Simulation summary

formula, space group, system, theory, remark, result
orthorhombic Sc₅Ga₃N₈, "C222, #21", -, DSH, -, calculated band gap 2.39 eV
Fe2CrCSn, P4/mmm, +1% biaxial strain in the (001) plane, r2SCAN+SOC, -, "density of states within about 0.2 eV of the Fermi level 0.676 states/eV per atom; largest spin moment on one atom 1.802 μB; largest orbital moment on one atom, in size 0.031 μB"
monoclinic MgCd₃S₂TeSe, "Pm, #6", in the MgZn₃S₂TeSe lattice, r²SCAN, -, calculated smallest direct gap 1.489 eV
tetragonal Ag₉Pd, "P4/m, #83", -, r²SCAN, "doubtful: the k-mesh, or the interpolation on it, may be too coarse", lattice constant a 6.431 Å; lattice constant c 4.116 Å
SrCaFeGeO6, F-43m, -, HSE, -, density of states within about 0.2 eV of the Fermi level 0.113 states/eV per atom; spin polarisation near the Fermi level 99.95 %; largest spin moment on one atom 3.713 μB
orthorhombic Y₃Ir, "Cmcm, #63", -, N12, "doubtful: the average over energy may be far from the value at the Fermi level itself, and can even change the other way", density of states within about 0.2 eV of the Fermi level 1.311 states/eV per atom
monoclinic AgSbS₁₆F₆, "C2/c, #15", -, LDA, -, mean electron mass 2.64 m_e
delafossite CuAlO₂, "R3̄m, #166", +2% strain applied along the [0001] axis, HSE, -, "calculated smallest direct gap 4.021 eV; energy relative to the unstrained cell 6.244 meV/atom; uniaxial stress, positive in tension 10.58 GPa"